Computed values

When CdMg3S2Te2 (Pm, #6) is calculated with HSE, the calculated band-gap energy is 1.86 eV.